Within vdW-DF2, iPrOH adsorbed on bare Ti(0001) (coverage 0.84 per nm², intact) (remark: at best metastable, as a reacted form is lower in r2SCAN+rVV10) is found to have a shortest bond length between an O atom of the adsorbate and an Ti atom of the surface of 2.38 angstrom. adsorbed OH on the NH-terminated TiN(111) surface, with NH groups occupying all of the next N positions (not dissociated, surface concentration 1.08E14 cm-2) was studied in vdW-DF2 (remark: an idealized termination; a bond of the surface opens), where its shortest bond length between an O atom of the adsorbate and an Ti atom of the surface equals 1.85 angstrom. Within RPBE, NO adsorbed on bare C54-TiSi2(001) (coverage 0.64 per nm², intact) (remark: the thin slab distorts; the surface is metastable, as it has a lower form; at best metastable, as a reacted form is lower in r2SCAN+rVV10) is found to have a shortest bond length between an O atom of the adsorbate and an Ti atom of the surface of 1.95 angstrom. Within r²SCAN+rVV10, atomic O adsorbed on bare anatase TiO2(101) (coverage 0.86 per nm²) is found to have a shortest bond length between an O atom of the adsorbate and an Ti atom of the surface of 2.01 angstrom and a shortest O(ads)–O(surf) bond of 1.44 angstrom.